{"compound": "the aqueous cleavage of the Si-Si bond of SiH(SiH3)2-SiH3 (a cluster model of silicon) by OH⁻", "system": "4 further explicit waters, etchant at 1 mol/L, associative path", "method": "LC-ωPBE-D3(BJ)/SMD//B3LYP-D4", "remark": "this method missed its lab check", "Gibbs free energy of the product complex relative to the separated reactants at 25 °C [kJ/mol]": -48.0}
{"compound": "aqueous-phase rupture of the Zr–N linkage in ZrF3-NH2, a molecular model of surface-oxidised zirconium nitride, by H2O2 whose O–O bond stays unbroken", "system": "3 additional explicit waters, etchant concentration 1 mol/L, via initial coordination of the entering group to the metal", "method": "PBE0-D3(BJ)/SMD//B3LYP-D4", "remark": "this method missed its lab check; includes the metal's uptake of water; the metal may hold too few waters", "Gibbs free energy of the product complex relative to the separated reactants at 25 °C [kJ/mol]": -152.2}
{"compound": "aqueous SiH2(GeH3)-GeH3 + OH⁻ reaction (Si–Ge cleavage, SiGe cluster model)", "system": "plus 6 explicit H2O, etchant conc. 1 M, proceeding associatively", "method": "ωB97M-V/C-PCM//B3LYP-D4", "remark": "this method missed its lab check", "Gibbs free energy of the product complex relative to the separated reactants at 25 °C [kJ/mol]": -55.4}
{"compound": "the aqueous cleavage of the Zr-N bond of Zr(OH)3-NHZr(OH)3 (a cluster model of the oxidised surface of a nitride of Zr) by acid hydrolysis with H3O⁺", "system": "3 further explicit waters, etchant at 1 mol/L, hydrolysis", "method": "PBE0-D3(BJ)/SMD//B3LYP-D4", "remark": "this method missed its lab check; includes the metal's uptake of water; the metal may hold too few waters; forms with a further bridge, which can be much lower, were left out", "Gibbs free energy of the product complex relative to the separated reactants at 25 °C [kJ/mol]": -200.7}
{"compound": "neutral Si–O bond hydrolysis in Si(OH)F2–OSiH3 (SiO2 cluster model) in water", "system": "associative route in pure H₂O, 6 explicit waters in addition to the reactants", "method": "ωB97M-V/SMD//B3LYP-D4", "remark": "this method missed its lab check", "Gibbs free energy of the product complex relative to the separated reactants at 25 °C [kJ/mol]": 18.5}
{"compound": "acid hydrolysis of the Si–N bond in the silicon nitride cluster model SiF3-N(SiH3)2 by H3O⁺ in aqueous solution", "system": "plus 4 explicit H2O, etchant conc. 1 M, proceeding associatively", "method": "ωB97M-V/C-PCM//B3LYP-D4", "remark": "this method missed its lab check; probably too high, as the hydronium must stay beside the bond", "Gibbs free energy of the product complex relative to the separated reactants at 25 °C [kJ/mol]": -0.8}
{"compound": "aqueous cleavage of the Si-O bond of Si-OH at a corner of the cube Si8O12, whose other corners bear H (a cluster model of SiO2) by HF2⁻", "system": "plus 3 explicit H2O, etchant conc. 1 M, proceeding associatively", "method": "PBE0-D3(BJ)/SMD//B3LYP-D4", "remark": "this method missed its lab check", "Gibbs free energy of the product complex relative to the separated reactants at 25 °C [kJ/mol]": 40.4}
{"compound": "aqueous Si(OH)3-GeH3 + NH2O⁻ reaction (Si–Ge cleavage, SiGe cluster model)", "system": "plus 3 explicit H2O, etchant conc. 1 M, proceeding associatively", "method": "r2SCAN-D4/SMD//B3LYP-D4", "remark": "this method missed its lab check", "Gibbs free energy of the product complex relative to the separated reactants at 25 °C [kJ/mol]": -101.8}